## MgPt4In4 (space group R-3m)
r2SCAN results
density: 12.50 g/cc
formation energy with respect to competing phases: 51 meV per atom
energy of cohesion: 4.41 eV/atom
density of states at the Fermi level: 0.37 per eV per atom